First-principles data

K$_{3}$LiGeO$_{4}$ (space group Pbca) was studied in DFT-r2SCAN, where its G-modulus equals 18 GPa and its E equals 47 GPa.

Sr$_{2}$HfTiO$_{6}$ (space group I4/m) was studied in r²SCAN+rVV10, where its density ρ equals 6.52 g/cm^3, its formation energy ΔE$_{cp}$ relative to the most competing phases equals 13 meV/atom and its E$_{coh}$ per atom equals 6.87 eV/atom.

Within DFT-r2SCAN, BaGe$_{2}$As$_{2}$ (space group P4$_{2}$mc) is found to have a ΔH$_{f}$ of -0.6 eV/atom.

Within DD-r²SCANH with spin-orbit coupling, MoNS (space group P6$_{3}$/mmc) is found to have an E$_{g}$^dir − E$_{g}$ (DD-r2SCANH) of 0.07 eV.

the Zr$_{2}$TaB$_{6}$(10$\bar{1}$2) surface (space group P6/mmm) was studied in DFT-r2SCAN, where its surface energy equals 3.0 J/m².

Rb6Sn2O7 (space group P21) was studied in DFT-r2SCAN, where its average volume per atom equals 23 Å3/atom.

Within DFT-PBEsol, Ti$_{5}$PS$_{4}$ (space group P$\bar{6}$m2) is found to have a density ρ of 4.57 g/cm^3, a formation energy ΔE$_{cp}$ relative to the most competing phases of 38 meV/atom and a density of states at the Fermi energy of 0.50 per eV per atom.

Mn$_{2}$PdF$_{6}$ (space group Cm) was studied in r²SCANh, where its average volume per atom equals 13 Å3/atom.

Within r²SCAN, for the best-conducting or the mean polarisation, Ac2OTe4 (space group Amm2) is found to have a lowest plasmon energy (best-conducting or mean polarization) of 2.66 eV.

Within DFT-r2SCAN, Sc2PtZn (space group Fm-3m) is found to have a bulk modulus B of 117 GPa.

Within perturbation theory (r²SCAN), Cu$_{2}$CdSiTeS$_{3}$ (space group Cm) is found to have a high-frequency dielectric constant used as input to AMSET of 7.7.

RbSr$_{2}$BiO$_{5}$ (space group Immm) was studied in DFT-r2SCAN, where its ΔH$_{f}$ equals -2.1 eV/atom.